Calculated properties

Q: What does optB88-vdW//r2SCAN+rVV10 give for the reaction OH* + HCOOH → O2CH* + H2O on methylated amorphous SiO2 (a model of SiOCH), with 2.8 Si-CH3 and 1.4 OH per nm² (1.45 nm² cell) (remark: r2SCAN+rVV10 missed its lab check on barriers; one patch of a glass that a learned potential made; the saddle covers only part of the step; the slab may have a lower form)?
A: The activation barrier from the adsorbed state is 1.03 eV and the transition-state energy referenced to the reactants at infinite separation is 0.18 eV.

Task: estimate the r2SCAN+rVV10 result for the reaction SiCl2(g) + Cl* → SiCl3* (insertion in a surface bond) at a surface Si atom on Cl-covered Si(001)-2×1, strained by −1.5% in its plane (2.29 nm² cell) (remark: not checked against measurements).
Answer: activation energy from the adsorbed state 0.35 eV, apparent barrier referenced to separated reactants 0.07 eV, Ea,rev 1.63 eV and overall activation energy, largest rise from any state to a later one 0.35 eV